Calculated properties

Compound  Space group  System  Functional  Remark  Result
an isolated pair of neutral He and Ar atoms  -  lowest electronic state found, relative to the separate atoms  scalar-relativistic Hartree-Fock  the same calculation in r2SCAN missed its lab check on noble gases' repulsion below 80 eV  potential energy of interaction with the atoms 0.05 Å apart 7410.8 eV; potential energy of interaction with the atoms 0.07 Å apart 4744.2 eV; potential energy of interaction with the atoms 0.1 Å apart 2837.3 eV; potential energy of interaction with the atoms 0.125 Å apart 2007.3 eV; potential energy of interaction with the atoms 0.15 Å apart 1493.8 eV; potential energy of interaction with the atoms 0.2 Å apart 922.4 eV
C interstitial at the Σ3 (111)[1-10] symmetric tilt grain boundary of CsCl-type NiAl  -  number of solute atoms per unit GB area = 7.04 nm⁻²  LAK + Landauer transport  the same calculation in r2SCAN missed its lab check on pure metals' clean boundaries; may not be converged  segregation-induced change in GB specific resistance 0.389 fΩ m²; resistance–area product (RA) 1.11 fΩ m²; ⟨R⟩, average electron reflection probability 54.4 %; conductance per area from the Landauer formula 0.4914 ×10¹⁵ S/m²
α-quartz silicon(IV) oxide  -  defect pair of a vacancy on the silicon sublattice and hydrogen at an interstitial site, charge -1, atom: O with 1 H at 1.07 Å and 1 Si at 1.58 Å, 1.1 Å from the defect  r2SCAN  -  ground-state partial charge on oxygen from Bader analysis -1.54 e; Bader charge difference Δq of O (defective minus pristine crystal) 0.08 e
disordered RuO2/Ru(0001) with 3.8 OH nm⁻², a stand-in for ruthenium's native oxide  -  reaction MoCl5 → MoCl4* + Cl* at a full inhibitor layer of (dimethylamino)trimethylsilane (bound by SiMe3(NMe2) + H* → SiC3H9* + C2H7N; 2.5 per nm²), 10 Pa gas pressure, 1.57 nm² cell  transition-state theory on r2SCAN+rVV10  not checked against measurements; one patch of a glass that a learned potential made; the top may be a constrained point on the way into the layer; with estimated vibrations  activation energy of the reaction from the adsorbed state, from the local Arrhenius slope at 400 °C 0.73 eV; log10 of the first-order pre-exponential factor for reaction of the adsorbed species in s⁻¹ at 400 °C 11.0; log10[k(400 °C)/s⁻¹] for the adsorbed precursor state reacting 5.6; log10 of the back-reaction rate constant in s⁻¹ at 400 °C 8.0; log10 of the forward turnover frequency in s⁻¹ at 400 °C, neglecting the reverse reaction -2.9
HfO2  Pca21  Mg on Hf's site next to a vacancy of O, in its lowest form at each charge  HSE06  not checked against measurements  change in defect formation energy at -1.5% volumetric strain under hydrostatic deformation, charge state 0 -1 meV; change in defect formation energy at +1.5% volumetric strain under hydrostatic deformation, charge state 0 -16 meV; formation energy at -2% (001) biaxial strain relative to the unstrained crystal, q = 0 -191 meV; formation energy at +2% (001) biaxial strain relative to the unstrained crystal, q = 0 33 meV; strain-induced shift in formation energy for charge state q = 0, uniaxial stress along [100], ε = -1% -38 meV; strain-induced shift in formation energy for charge state q = 0, uniaxial stress along [100], ε = +1% 24 meV
TiF3 on the Al-terminated (110) surface of Al3Ti  -  -  rev-vdW-DF2  -  shortest bond from adsorbate Ti to surface Ti 2.58 Å; d(Ti_ads–Al_surf), shortest 2.81 Å; d(F_ads–Al_surf), shortest 1.85 Å; maximum Ti-F bond length within the adsorbate 2.04 Å
free-standing rock-salt (Fm-3m) MgO(110) slab with 10 cation layers  -  oxygen added in peroxide form, 2 O per side in a 50 Å² (2×2) cell  r2SCAN+rVV10  not checked against measurements; the k-mesh can miss a band edge  Eea relative to the bulk conduction-band edge (mean of both sides) 0.27 eV
gaseous VF3  -  name: vanadium trifluoride  PBE0-D3(BJ)//ωB97X-D3(BJ)  not checked against measurements  first vertical ionization energy 10.58 eV; adiabatic ionization energy 10.11 eV; vertical electron affinity EA_v 1.35 eV; electron affinity E(optimized neutral) − E(optimized anion) 1.74 eV; vertical electron detachment energy of the anion 2.39 eV
H-terminated Ge(001)-(2×1) except at the reaction site  -  reaction Si2H5* → SiH* + SiH4(g) (elimination from an adsorbed fragment; the group's SiH3 leaves with one of its own H atoms) at the two atoms of one dimer (Ge-Si2H5 and Ge-H), 2.56 nm² supercell  transition-state theory on rev-vdW-DF2//r2SCAN+rVV10  not checked against measurements; the products lie above the transition state  log10 of the rate coefficient in s⁻¹ for crossing the barrier from the path's starting point at 300 °C -0.9; log10 of the rate coefficient in s⁻¹ for crossing the barrier from the path's starting point at 400 °C 1.2; log10 of the rate coefficient in s⁻¹ for crossing the barrier from the path's starting point at 500 °C 2.8
mono-H-terminated Si(100)-(2×1) (one H bonded to each dimer atom)  -  etch step (*Si)2SiCl2 + Cl2(g) → (*Si)SiCl3 + *SiCl (Cl2 breaking the Si-Si back bond; once the site has reacted with 1 HCl), 1.18 nm² supercell  ωB97M-V//r2SCAN+rVV10  not checked against measurements  adsorption energy of the reactant in the initial state, negative when bound -0.18 eV; product energy with respect to the separated reactants -2.30 eV; reaction energy relative to the separated reactants, at the most favorable site found -2.68 eV
amorphous In-Ga-Zn-O (In:Ga:Zn = 2:1:3)  -  H atom (neighbours Ga at 1.68 Å (which has 4 O), Zn at 1.99 Å (4 O); nearest O at 2.43 and 2.49 Å) at interstitial H (charge -1; as H on metal; nearest metals Ga at 1.7 Å, Zn at 2.0 Å, Zn at 2.4 Å, Zn at 2.8 Å and Zn at 3.2 Å)  r2SCAN  such values missed their lab check, which had only other elements; a learned potential made the glass; usually not the lowest form at this charge  ²H quadrupole coupling constant C_Q 0.043 MHz; EFG asymmetry parameter η 0.25
amorphous-phase In2O3  -  O atom (bonded to 4 In; 2.59 Å from the defect) at an O vacancy (charge +2; the missing O was bonded to 4 In; nearest metals In at 2.5 Å, In at 2.6 Å, In at 2.6 Å, In at 2.8 Å and In at 3.3 Å)  r2SCAN  not checked against measurements; a learned potential made the glass; without the cell's charged background, about 0.2 eV higher per unit of positive charge; with the core hole its sign may differ  initial-state O 1s core-level shift (CLS) from the mean O binding energy in the defect-free film 0.31 eV; initial-state ΔBE(O 1s) vs. the same atom without the defect 0.06 eV
CH2CHCCH2(a) → CH2CCHCH(a) + H(a) on the Ir(111) facet  -  -  harmonic transition-state theory on optB88-vdW//rev-vdW-DF2  the same calculation in rev-vdW-DF2 missed its lab check on barriers  base-10 logarithm of the forward reaction rate constant in s⁻¹ at 200 °C 6.4; base-10 logarithm of the forward reaction rate constant in s⁻¹ at 300 °C 7.5; base-10 logarithm of the forward reaction rate constant in s⁻¹ at 400 °C 8.3; log10(k_rev/s⁻¹) at 300 °C, per site at unit coverages 7.3
monoclinic InGaZnO4 (indium gallium zinc oxide)  P2/m  defect pair of nitrogen substituting for oxygen and a vacancy on the zinc sublattice, Ga and Zn ordered in rows, charge -2, spin 1/2, on the O site with 2 Ga and 2 Zn at a mean 2.03 Å, about Cs symmetry, nucleus: O with 1 Ga at 2.06 Å and 3 In at 2.18 to 2.20 Å, 2.79 Å from the atom with the most spin, mean of 2 alike  HSE06  -  p-orbital spin population in the atom's PAW sphere 0.018 electrons
SiCl2CH3(a) → SiClCH3(a) + Cl(a) on the Ru(0001) facet  -  -  r2SCAN+rVV10//rev-vdW-DF2  not checked against measurements  surface reaction energy ΔE, each adsorbate in its own cell -0.87 eV
orthorhombic Cu4 Lu3 Si4  Immm  r²SCAN geometry, a < b < c setting  r2SCAN + spin-orbit coupling + Boltzmann transport with a constant mean free path  the same calculation in r2SCAN missed its lab check; a component's sign depends on the scattering that is assumed; so anisotropic that a polycrystal's value can lie far from the mean  normal Hall coefficient at 295 K (low field along a, negative for n-type conduction) 6.60 ×10⁻¹⁰ m³/C; low-field Hall coefficient R0 for H ∥ b at T = 295 K 3.35 ×10⁻¹⁰ m³/C; low-field ordinary Hall coefficient RH at 295 K for B ∥ c 11.9 ×10⁻¹⁰ m³/C; direction-averaged ordinary low-field Hall coefficient RH at 295 K (negative for electrons) 7.30 ×10⁻¹⁰ m³/C
Ti(CH3)Cl3 adsorbed on Si-terminated C49-TiSi2(021) (axes a < c < b)  -  -  detailed balance with unit sticking on rev-vdW-DF2  this method missed its lab check on binding energies  log10 of the desorption rate constant in s⁻¹ at 200 °C 12.0; log10 of the desorption rate constant in s⁻¹ at 300 °C 12.7; log10 of the desorption rate constant in s⁻¹ at 400 °C 13.1
amorphous carbon hydrogenated to 36 at.% H (model composition C96H54)  -  one Ne atom  r2SCAN+rVV10  not checked against measurements; the glass is a bond-switching model  5-cell median of the bottleneck energy on the easiest permeation path through the glass, relative to the permeant in vacuum 0.77 eV; activation energy for permeation with ZPE correction (peak of the most favourable route through the glass, measured from the free gas, median across 5 cells) 0.80 eV; median diffusion activation energy ED (5 cells, maximum along the most favourable pathway through the glass, measured from the most stable site) 0.85 eV; ZPE-corrected Ea for diffusion (energy maximum on the lowest-barrier route through the amorphous solid, relative to the deepest site, median of 5 cells) 0.86 eV
reaction Ta(N(CH3)2)5(g) + 3 AlH3(N(CH3)3)(g) → Al3Ta(s) + 3 N(CH3)3(g) + 5 CH3NCH2(g) + 7 H2(g)  -  -  optB88-vdW//rev-vdW-DF2  this method missed its lab check, putting depositions too far uphill  ΔEel for the reaction 6.60 eV; Gibbs free energy of reaction at 200 °C and 1 bar partial pressure of each gas -1.67 eV; Gibbs free energy of reaction at 300 °C and 1 bar partial pressure of each gas -3.17 eV; Gibbs free energy of reaction at 400 °C and 1 bar partial pressure of each gas -4.68 eV
cubic CoSi2 (cobalt disilicide)  Fm-3m  silver diffusion via vacancies, occupying the Si lattice site, associated with a missing Si atom  RPBE on r2SCAN geometries  not checked against measurements; a structure wasn't relaxed in its final electronic state; the host rearranges differently round the pair and the lone vacancy  Eb(solute–vacancy), with Eb > 0 for attraction 0.84 eV
a-InGaO (In:Ga = 2:1)  -  O atom (bonded to 3 In and 1 Ga; 3.13 Å from the defect) at interstitial H (charge +1; as a hydroxyl; nearest metals In at 2.6 Å, In at 2.6 Å, In at 2.9 Å, In at 3.2 Å and Ga at 3.4 Å)  HSE06 on r2SCAN geometries  such values missed their lab check; a learned potential made the glass  C_Q(¹⁷O) 2.45 MHz
substitutional Cl on the O site in the W(001)/orthorhombic Hf0.5Zr0.5O2/W(001) stack  -  N = 7.5×10¹³ cm⁻², 2.3 Å from the electrode's outermost plane at interface 1, site with 2 Hf and 1 W bonds  HSE06  one site in one model; includes a wider rearrangement of the stack; not checked against measurements  E_f(EF,electrode) relative to molecular Cl2 and molecular O2 3.18 eV
amorphous In-Ga-Zn-O (In:Ga:Zn = 5:1:3)  -  O atom (of a hydroxyl; neighbours Zn at 2.04 Å (which has 5 O), In at 2.13 Å (6 O), In at 2.47 Å (4 O); H at 0.985 Å; 0.98 Å from the defect) at interstitial H (charge -1; as a hydroxyl; nearest metals Zn at 2.4 Å, In at 2.5 Å, In at 2.6 Å, In at 2.9 Å and In at 3.1 Å)  HSE06 on r2SCAN geometries  such values missed their lab check; a learned potential made the glass; it may ionize in a larger cell; metals trap two of the electrons, and in HSE06 such forms are almost never as stable as charge +1; includes a lasting rearrangement of the glass  C_Q(¹⁷O) -4.69 MHz; EFG asymmetry parameter η 0.47
amorphous In-Ga-Zn-O (In:Ga:Zn = 1:3:2)  -  O atom (bonded to 1 Ga and 3 Zn at 1.87 to 1.98 Å), quenched sample no. 1, free of defects  LAK on r2SCAN geometries  such values missed their lab check; a learned potential made the glass  C_Q(¹⁷O) 2.05 MHz